DFT results

* MgKH2F (P4/mmm): DFT (r2SCAN) shortest Mg–H bond length 1.98 Å, shortest Mg–F bond length 2.02 Å, shortest K–F bond length 2.80 Å
* InAlS2 (C2/m): r2SCAN+rVV10 C46 -1.1 GPa